Simulation summary

r2SCAN predicts that intermetallic La6RuGa2 (space group P-62m, hexagonal) has a Ga 4s PDOS per atom integrated over occupied states of 1.2, an occupied Ga 4s band centre relative to EF of -5.65 eV, a Ga 4p PDOS per atom integrated over occupied states of 2.2 and an occupied Ga 4p band centre relative to EF of -1.05 eV.
r²SCAN+U predicts that the potassium manganese niobium chloride K2MnNb6Cl18 (space group R-3, rhombohedral) has a Cl 3p PDOS per atom integrated over occupied states of 5.4 and a Cl 3p-band center vs. VBM (occupied states) of -4.30 eV.
r2SCAN predicts that intermetallic Rh6Ga5 (space group Immm, orthorhombic) has a Rh 4d PDOS per atom integrated over occupied states of 8.4, an occupied Rh 4d band centre relative to EF of -2.42 eV, a Ga 4s PDOS per atom integrated over occupied states of 1.0, an occupied Ga 4s band centre relative to EF of -7.47 eV, a Ga 4p PDOS per atom integrated over occupied states of 2.0 and an occupied Ga 4p band centre relative to EF of -4.07 eV.
r2SCAN predicts that intermetallic NiCu2Zn6 (space group P-3m1, trigonal) has a Ni 3d PDOS per atom integrated over occupied states of 9.1, an occupied Ni 3d band centre relative to EF of -1.66 eV, a Cu 3d PDOS per atom integrated over occupied states of 9.8, an occupied Cu 3d band centre relative to EF of -3.49 eV, a Zn 3d PDOS per atom integrated over occupied states of 10 and an occupied Zn 3d band centre relative to EF of -7.85 eV.
r2SCAN predicts that the lanthanum nickel silicide La3Ni3Si (space group C2/m, monoclinic) has a La 5d PDOS per atom integrated over occupied states of 2.3, an occupied La 5d band centre relative to EF of -1.96 eV, a La 4f PDOS per atom integrated over occupied states of 0.2, an occupied La 4f band centre relative to EF of -1.56 eV, a Ni 3d PDOS per atom integrated over occupied states of 8.9 and an occupied Ni 3d band centre relative to EF of -1.93 eV.
r²SCAN+rVV10 gives potassium selenocyanate (space group P2_1/c, monoclinic) a K 3p PDOS per atom integrated over occupied states of 6.0, a K 3p-band center vs. VBM (occupied states) of -12.47 eV, a C 2p PDOS per atom integrated over occupied states of 2.2, a C 2p-band center vs. VBM (occupied states) of -3.91 eV, a N 2p PDOS per atom integrated over occupied states of 3.7 and a N 2p-band center vs. VBM (occupied states) of -3.43 eV.
r2SCAN predicts that NbCo4Ag (space group F-43m) has a Nb 4d PDOS per atom integrated over occupied states of 4.5, an occupied Nb 4d band centre relative to EF of -2.82 eV, a Co 3d PDOS per atom integrated over occupied states of 7.8, an occupied Co 3d band centre relative to EF of -2.86 eV, an Ag 4d PDOS per atom integrated over occupied states of 9.7 and an occupied Ag 4d band centre relative to EF of -5.53 eV.
r2SCAN predicts that the hafnium rhodium arsenide HfRh6As4 (space group P-6m2, hexagonal) has an As 4p PDOS per atom integrated over occupied states of 3.4 and an occupied As 4p band centre relative to EF of -5.27 eV.
r2SCAN gives YPd6Sn4 (space group P-6m2) an Y 4d PDOS per atom integrated over occupied states of 2.0, an occupied Y 4d band centre relative to EF of -2.36 eV, a Pd 4d PDOS per atom integrated over occupied states of 9.3, an occupied Pd 4d band centre relative to EF of -3.43 eV, a Sn 5s PDOS per atom integrated over occupied states of 1.4 and an occupied Sn 5s band centre relative to EF of -8.14 eV.
r²SCAN+rVV10 gives intermetallic Ba4Rh (space group Cmce, orthorhombic) a Ba 5p PDOS per atom integrated over occupied states of 6.0, an occupied Ba 5p band centre relative to EF of -14.14 eV, a Rh 4d PDOS per atom integrated over occupied states of 9.1 and an occupied Rh 4d band centre relative to EF of -1.80 eV.
r2SCAN gives intermetallic Sc5Ni4In (space group P4/mmm, tetragonal) an In 5p PDOS per atom integrated over occupied states of 2.5 and an occupied In 5p band centre relative to EF of -2.55 eV.
r2SCAN gives the scandium zirconium indium nitride Sc2ZrInN (space group P4/mmm, tetragonal) an In 5p PDOS per atom integrated over occupied states of 2.7, an occupied In 5p band centre relative to EF of -2.38 eV, a N 2p PDOS per atom integrated over occupied states of 4.2 and an occupied N 2p band centre relative to EF of -4.79 eV.